Calculated properties

We ran r2SCAN+rVV10 on the band of the rock of CH3 bonded to C (mixed with the C-C stretch of CH3 bonded to C; 2 modes per cell) at the reacting site before the step O-H* + O-Ru(EtCp)* → (O)2Ru* + EtCpH (earlier: Ru(EtCp)(dmpd) binds at O-H and loses dmpd as Hdmpd; dmpd = 2,4-dimethylpentadienyl) on amorphous SiO2 with 4.1 OH per nm² (1.5 nm² cell) (remark: such values missed their lab check in r2SCAN+rVV10; one small patch, and a learned potential made the glass) and found that its harmonic wavenumber (intensity-weighted mean) is 1078 cm-1 and its harmonic wavenumber with D in place of H is 894 cm-1.